ordered Sn$_{0.1875}$Si$_{0.3125}$Ge$_{0.5}$ [#160] was studied in r2SCAN meta-GGA, where its minimum optical phonon frequency ω$_{min}$ at the Γ point (imaginary modes negative) equals 32.42 1/cm, its κ$_{l}$,avg (300 K) equals 27.96 W/m·K, its lattice thermal conductivity κ$_{⊥}$ (normal to c) at room temperature equals 33.57 W/m·K, its κ$_{ph}$ ∥ c at room temperature equals 16.75 W/m·K and its average κ$_{L}$ at room temperature (isotopically pure) equals 32.85 W/m·K.

Sc$_{3}$ZnAl$_{2}$ [#123] (biaxial ε$_{∥}$ = +1.5%, (110) plane) was studied in DFT (PBEsol), where its minimum optical phonon frequency ω$_{min}$ at the Γ point (imaginary modes negative) equals 114.4 1/cm.

VW$_{2}$ [#12] was studied in HSE06 hybrid DFT, where its minimum optical phonon frequency ω$_{min}$ at the Γ point (imaginary modes negative) equals 156.2 1/cm.

MgTe [#160] was studied in r2SCAN meta-GGA, where its minimum optical phonon frequency ω$_{min}$ at the Γ point (imaginary modes negative) equals 37.50 1/cm, its κ$_{l}$,avg (300 K) equals 14.25 W/m·K, its lattice thermal conductivity κ$_{⊥}$ (normal to c) at room temperature equals 14.29 W/m·K, its κ$_{ph}$ ∥ c at room temperature equals 14.17 W/m·K and its average κ$_{L}$ at room temperature (isotopically pure) equals 15.06 W/m·K.

Lu$_{2}$ZrRh [#123] was studied in PET-OMat-S (machine-learned potential), where its minimum optical phonon frequency ω$_{min}$ at the Γ point (imaginary modes negative) equals 65.44 1/cm.

Within GFN1-xTB (tight binding), ordered GaP$_{0.8}$As$_{0.2}$ [#119] is found to have a minimum optical phonon frequency ω$_{min}$ at the Γ point (imaginary modes negative) of 60.48 1/cm.

Within GAM, CdZn$_{4}$Se$_{4}$Te [#160] is found to have a minimum optical phonon frequency ω$_{min}$ at the Γ point (imaginary modes negative) of 26.33 1/cm.

TiNi$_{3}$ [#221] (in the unit cell of TiRh$_{3}$) was studied in PET-OMat-S (machine-learned potential), where its minimum optical phonon frequency ω$_{min}$ at the Γ point (imaginary modes negative) equals 117.2 1/cm.

Within DFT (PBEsol), Ba$_{2}$VSbO$_{6}$ [#225] is found to have a minimum optical phonon frequency ω$_{min}$ at the Γ point (imaginary modes negative) of 116.9 1/cm.

InAl5As3Sb3 [P3m1] (-0.5% biaxial strain in the (11-20) plane) was studied in r2SCAN meta-GGA, where its minimum optical phonon frequency ω$_{min}$ at the Γ point (imaginary modes negative) equals 34.50 1/cm.

CaMg$_{2}$P$_{2}$ [#164] was studied in DFT-LDA, where its minimum optical phonon frequency ω$_{min}$ at the Γ point (imaginary modes negative) equals 167.6 1/cm.

Within DFT (PBEsol), InGa$_{3}$Al$_{2}$As$_{6}$ [#156] is found to have a minimum optical phonon frequency ω$_{min}$ at the Γ point (imaginary modes negative) of 33.47 1/cm, a κ$_{l}$,avg (300 K) of 16.77 W/m·K, a lattice thermal conductivity κ$_{⊥}$ (normal to c) at room temperature of 20.14 W/m·K and an average κ$_{L}$ at room temperature (isotopically pure) of 16.92 W/m·K.

Sc$_{2}$O$_{3}$ [#12] was studied in HSE06 hybrid DFT, where its minimum optical phonon frequency ω$_{min}$ at the Γ point (imaginary modes negative) equals 102.5 1/cm.

Within r2SCAN meta-GGA, La$_{2}$ZnPdO$_{6}$ [#148] is found to have a minimum optical phonon frequency ω$_{min}$ at the Γ point (imaginary modes negative) of 48.46 1/cm.

Within PET-OMAD-S (machine-learned potential), HfZr$_{3}$CN$_{3}$ [#221] is found to have a minimum optical phonon frequency ω$_{min}$ at the Γ point (imaginary modes negative) of 156.9 1/cm.

Sn$_{2}$P$_{2}$Te$_{5}$ [#164] was studied in BEEF-vdW, where its minimum optical phonon frequency ω$_{min}$ at the Γ point (imaginary modes negative) equals -100.5 1/cm.